Computed values

Within DD-RSH-CAM, the point defect H$_{i}$ in monoclinic Sr$_3$WO$_6$ (tristrontium tungstate) in P2$_1$/c, #14 (remark: further charges may be stable) is found to have a transition level above valence band (+1/0) of 4.84 eV, a transition level below conduction band (+1/0) of 1.11 eV, a transition level above valence band (0/-1) of 5.74 eV and a transition level below conduction band (0/-1) of 0.22 eV.
The (100) face of orthorhombic C$_2$WY in Pnma, #62 (terminated by C over C and YW) was studied in r2SCAN meta-GGA, where its outer atoms move out from slab middle (C) equals -1.72 Å.
The point defect V$_{P}$ in monoclinic Ga$_2$P$_4$Sr$_3$ in C2/c, #15 (Wyck. 8f, x/a = 0.16, y/b = 0.08, z/c = 0.58) was studied in DD-RSH-CAM (remark: further charges may be stable), where its transition level above valence band (+3/+2) equals 0.20 eV, its transition level below conduction band (+3/+2) equals 1.74 eV, its transition level above valence band (+2/+1) equals 0.28 eV, its transition level below conduction band (+2/+1) equals 1.67 eV, its transition level above valence band (+1/0) equals 1.07 eV and its transition level below conduction band (+1/0) equals 0.87 eV.
Within r2SCAN+U, a random alloy of Y0.75Gd0.25TiO3 in Pnma is found to have a formation energy of -3.58 eV/atom.
The point defect V$_{P}$ in cadmium silicon phosphide chalcopyrite (optimal growth conditions for forming the defect) was studied in r2SCAN with HSE06 band edges (remark: further charges may be stable), where its formation energy with Fermi level at valence band top (charge -3) equals 8.18 eV.
The (111) face of L12 In$_3$Sc (terminated by In3Sc over In3Sc) was studied in r2SCAN meta-GGA, where its outer atoms move out from slab middle (Sc) equals -0.16 Å and its outer atoms move out from slab middle (In) equals 0.24 Å.
A Sc$_{Hf}$-Ga$_{Hf}$ pair in monoclinic HfZrO$_4$ (HZO) in Pc, #7 (alloy with ordered site occupancy) was studied in HSE06 hybrid DFT (remark: the host may rearrange around Ga_Hf–Sc_Hf(+1); a lower state of Ga_Hf–Sc_Hf(+1) may be missing; the host may rearrange around Ga_Hf–Sc_Hf(0)), where its transition level above valence band (+1/0) equals 0.72 eV and its transition level below conduction band (+1/0) equals 4.86 eV.
Within r2SCAN with HSE06 band edges, the point defect Mo$_{i}$ in rocksaline MgMoN$_2$ is found to have a transition level above valence band (+1/0) of 0.65 eV and a transition level below conduction band (+1/0) of 0.60 eV.
A V$_{W}$-V$_{S}$ pair in 2H-tungsten disulfide was studied in HSE06 hybrid DFT (remark: v_S–v_W(-3) may not be converged; at or just beyond a band edge in HSE06), where its transition level above valence band (-2/-3) equals 1.51 eV and its transition level below conduction band (-2/-3) equals 0.00 eV.
Within r2SCAN with HSE06 band edges, the point defect O$_{i}$ in triclinic HfTiO$_4$ (hafnium titanate) in P$\bar{1}$, #2 is found to have a unpaired electrons (charge +2) of 0.00, a unpaired electrons (charge +1) of 1, a unpaired electrons (charge 0) of 0.00 and a unpaired electrons (charge -2) of 0.00.
The point defect O$_{i}$ in scheelite-type lutetium orthovanadate was studied in r2SCAN with HSE06 band edges, where its emission width at 300 K (hole capture at charge -2) equals 0.63 eV.
Within r2SCAN meta-GGA, a S$_{O}$-Mg$_{Hf}$ pair in monoclinic hafnium oxide is found to have a transition level above valence band (+2/0) of 1.71 eV and a transition level above valence band (0/-2) of 1.77 eV.
Within r2SCAN+rVV10, the (100) face of orthorhombic Ba$_2$Ge$_2$Te$_5$ in Pna2$_1$, #33 (terminated by 2 Te over Ba) is found to have a surface energy of 0.50 J/m2.
The point defect V$_{N}$ in monoclinic C$_6$H$_{11}$N$_3$ in C2/c, #15 (Wyck. 8f, x/a = 0.22, y/b = 0.03, z/c = 0.06) was studied in DD-RSH-CAM (remark: further charges may be stable), where its transition level above valence band (+1/-1) equals 4.73 eV and its transition level below conduction band (+1/-1) equals 2.81 eV.
The point defect V$_{Li}$ in tetragonal LiBO$_2$ (lithium metaborate) in I$\bar{4}$2d, #122 was studied in r2SCAN with HSE06 band edges, where its zero phonon line (electron capture at charge 0) equals 7.24 eV, its relaxation energy (electron capture at charge 0) equals 1.60 eV, its mean phonon energy (electron capture at charge 0) equals 113 meV, its lower bound on the Huang Rhys factor (electron capture at charge 0) equals 14.2, its classical barrier to nonradiative capture (electron capture at charge 0) equals 4.95 eV and its emission peak if radiative (electron capture at charge 0) equals 5.64 eV.
The point defect Se$_{P}$ in orthorhombic P$_{14}$SnZn in Pnma, #62 (8d site (0.14, 0.05, 0.12), growth conditions most favorable to the defect) was studied in r2SCAN with HSE06 band edges, where its formation energy with Fermi level in mid gap equals 0.96 eV.